Within GGA-PBE, MnFe3 (space group Pmm2) is found to have an electronic density of states near the Fermi level (within about 0.2 eV) of 1.181 states/eV per atom and a mean Fermi velocity ⟨v_F⟩ of 2.908 10⁵ m/s.
In the lab, Na (Im-3m) shows a plasma energy of 5.91 eV (from optical plasma edge, core polarisation neglected). Within r2SCAN+D3(BJ), body-centered cubic Na is found to have an electronic density of states near the Fermi level (within about 0.2 eV) of 0.441 states/eV per atom, a mean Fermi velocity ⟨v_F⟩ of 11.19 10⁵ m/s, an isotropically averaged Drude plasma energy of 6.135 eV and a direction-averaged ρλ of 14.19 10⁻¹⁶ Ω m².
Within GGA-PBE, Hf2ZrNiSi4 (space group Pm) is found to have an electronic density of states near the Fermi level (within about 0.2 eV) of 0.523 states/eV per atom.
In2GaBSb4 (space group Pm) was studied in LDA, where its electronic density of states near the Fermi level (within about 0.2 eV) equals 0.054 states/eV per atom.
TaNbCSi (space group R3m) was studied in GGA-PBEsol, where its electronic density of states near the Fermi level (within about 0.2 eV) equals 0.682 states/eV per atom.
TiSi (space group Cmmm) (external pressure of 7.5 GPa) was studied in GGA-PBE, where its electronic density of states near the Fermi level (within about 0.2 eV) equals 0.521 states/eV per atom.
Within r2SCAN+D3(BJ), HgSnSe3 (space group P3m1) (uniaxial strain ∥ [11-20]: +3.6%, transverse dimensions constant) is found to have an electronic density of states near the Fermi level (within about 0.2 eV) of 0.421 states/eV per atom.
Measurements on unstrained YCo5 (CaCu5 type, P6/mmm) find an ordered moment of 1.77 μB (for Co, 2c site, neutron diffraction). YCo5 (space group P6/mmm) (-2.25% uniaxial strain along [0001]) was studied in r²SCAN, where its electronic density of states near the Fermi level (within about 0.2 eV) equals 1.196 states/eV per atom, its near-E_F spin polarization equals -79.28 % and its maximum atom-resolved spin moment equals 1.736 μ_B.